Simulation summary

With r²SCAN, we obtain for triclinic Ba2MoO5 [P1] a maximum thickness-shear electromechanical coupling coefficient k² of 0.9 %, a max. e31,f (clamped film) of 0.15 C/m2 and a largest energy harvesting figure of merit e31,f²/ε of 0.28 GPa.

With r²SCAN, we obtain for orthorhombic LaCrS3 [Pnma] (temperature: 300 K) a median group velocity of heat-carrying phonons along the direction of highest thermal conductivity of 2.0 km s⁻¹ and a τ_median of heat carriers along the axis of largest κ of 7.4 ps.

Calculations on CsCl-type TiRu with r²SCAN + SOC (remark: The undoped crystal's own electrons and holes change the coefficient by 10 μV/K or more up to 10²¹ per cm³ at 300 K, up to 10²¹ at 600 K and up to 10²¹ at 900 K, and the second set's often at heavier doping and lower temperature too. Those values hang on the overlap, and on giving electrons and holes the same relaxation time. HSE06 gives these bands no gap) yield a 300 K conductivity-to-relaxation-time ratio (undoped) of 450 ×10¹⁸ per Ω m s, a 600 K conductivity-to-relaxation-time ratio (undoped) of 450 ×10¹⁸ per Ω m s and a 900 K conductivity-to-relaxation-time ratio (undoped) of 450 ×10¹⁸ per Ω m s.

With r²SCAN+U, we obtain for rhombohedral Ni2HfSnO6 [R3] a frequency of the highest phonon mode of 727 cm⁻¹, a highest long-wavelength LO phonon frequency ωLO of 727 cm⁻¹, a DOS-weighted average phonon frequency ωav of 353 cm⁻¹, a Debye temperature from the first moment of the phonon density of states of 677 K, a width of the largest phonon bandgap of 55 cm⁻¹ and a ZPE of 65.7 meV per atom.